zinc tungsten oxide in C2/c, two-dimensional crystal, 1 layer by rVV10 -> energy of formation -2.01 eV per atom
GeSiO4 in C222_1 by PBEsol -> energy of formation -2.25 eV per atom
Zr3HfO8 in P1 by PBEsol -> energy of formation -3.52 eV per atom
InScY2N4 in R-3m by PBEsol -> energy of formation -1.40 eV per atom
Al2Ga2In2SbAs5 in C2 by MACE-MPA-0 (machine-learned potential) -> energy of formation -0.30 eV per atom
Th3Si2 in P4/mbm by r²SCAN+SOC (remark: doubtful: it includes the strain energy of another functional's geometry) -> energy of formation -0.70 eV per atom [measured: formation enthalpy = -0.5796 eV/atom (298 K)]
Ba2TaSnO6 in Fm-3m by PBEsol -> energy of formation -2.64 eV per atom
WReS4 in C2/m by PET-MAD-S 1.6 (machine-learned potential) (remark: doubtful: it includes the strain energy of another functional's geometry) -> energy of formation -0.67 eV per atom